Simulation summary

[DFT-PBEsol] LaIr2Ge2 (P4/nmm), (100) surface, 8.5 Å film: density of states within about 0.2 eV of the Fermi energy = 0.508 states/eV per atom
[HSEsol] Zr8Al4CN3 (P-3m1): density of states within about 0.4 eV of the Fermi energy = 0.296 states/eV per atom
[optB88-vdW] Ba2Au6Tl3In3 (Pm): average volume per atom = 26.5 Å³/atom
[DFT-HSE06] ordered Cs0.5Rb0.5MgBi (P4mm), neutral V_Bi defect (site 1 of 2), periodic cell with 24 atoms (remark: doubtful: a hybrid seldom loses a moment, so this one has probably kept a false state from its start): computed largest Eg near the Fermi energy = 0.651 eV, computed energy gap between occupied and unoccupied states = 0.000 eV, net magnetic moment of the simulation cell (spin only) = 0.000 μ_B, highest spin moment of any atom = 0.000 μ_B
[DFT-PBEsol] (11-20)-oriented Ti6NO2 surface (P-31m), 10.2 Å thick film: WF = 3.42 eV
[PET-OMAD-S (machine-learned potential)] NbPd8 (I4/mmm): elastic stiffness coefficient c44 = 93.22 GPa, polycrystalline Poisson's ratio ν (Hill average) = 0.342, isotropic aggregate VP = 4.954 km s⁻¹, transverse sound velocity vt of the polycrystalline aggregate = 2.428 km s⁻¹, Debye temperature from elastic constants = 331.4 K
[DFT (LDA)] TaNbC (P3m1), (11-20) surface, 6.2 Å film: WF = 3.82 eV
[DFT-PBEsol] (110)-oriented Ru2Ni2Cu surface (I4/mmm), 7.4 Å thick film: WF = 4.97 eV
[DFT-PBEsol] (110)-oriented Ni3AgAl4 surface (P4/mmm), 10.2 Å thick film: surface energy = 1.59 J m-2
[DFT-r2SCAN] ordered MgGa0.5In1.5O4 (R3m): average volume per atom = 12.1 Å³/atom
[DFT-PBEsol] (100)-oriented CSi7 surface (C2/m), 3.7 Å thick film: density of states within about 0.2 eV of the Fermi energy = 0.519 states/eV per atom
[MS-PBEl] ScRhNi4 (F-43m), Pt_Ni defect, 1 of 16 replaced: density of states within about 0.4 eV of the Fermi energy = 1.195 states/eV per atom, spin polarization around the Fermi energy = -34.19 %, net magnetic moment of the simulation cell (spin only) = 9.023 μ_B, highest spin moment of any atom = 0.538 μ_B
[LC-ωPBE] ordered Mg0.5Zn0.5SiP2 (I-4), Au_Mg defect, 1 of 5 replaced (remark: doubtful): computed largest Eg near the Fermi energy = 4.501 eV
[MGGAC] (100)-oriented VNi2Ga surface (I4/mmm), 7.8 Å thick film: WF = 4.75 eV
[DFT-HSE06] (100)-oriented Mg2LaPd2 surface (I4/mmm), 4.1 Å thick film: density of states within about 0.2 eV of the Fermi energy = 0.337 states/eV per atom
[DFT-PBEsol] NbNi3Se4 (P-43m) (remark: doubtful: the moment doesn't fit the electron count, so bands are partly filled on this k-mesh): density of states within about 0.4 eV of the Fermi energy = 0.861 states/eV per atom, spin polarization around the Fermi energy = -1.42 %, highest spin moment of any atom = 0.073 μ_B
[r2SCAN+rVV10] KTaO3 (Pm-3m), Se_O defect, 1 of 24 replaced: substitutional energy = 6.28 eV
[DFT-r2SCAN] TiPd, (010)-cut slab, film thickness ~11 Å, plane indexed on the ordered lattice, Ni replacing the outermost Pd atoms: WF = 4.07 eV
[DFT-r2SCAN] ordered In0.25Ga0.75P0.5Sb0.5 (P-4m2): average volume per atom = 25.7 Å³/atom
[r2SCAN+SOC] (010)-oriented BaCuBiSe3 surface (P2_1/m), 10.4 Å thick film (remark: doubtful: it includes the strain energy of another functional's geometry): surface energy = 0.50 J m-2
[rVV10] Ni3GaTe2 (P6_3/mmc): minimum optical phonon frequency ω_min at the Γ point (imaginary modes negative) = 20.36 cm⁻¹
[DFT-r2SCAN] SrCu2AsSb (P4/nmm): density of states within about 0.2 eV of the Fermi energy = 0.369 states/eV per atom
[optPBE-vdW] KMgAuSe2 (P2/c), neutral Mg_i defect, 30-atom supercell, elemental reference states (remark: doubtful: it includes the strain energy of another functional's geometry): defect formation energy = 0.23 eV
[HISS] SnBiSbTe4 (P2/m), nanosheet, 1L nanosheet: CBM effective mass = 0.11 m₀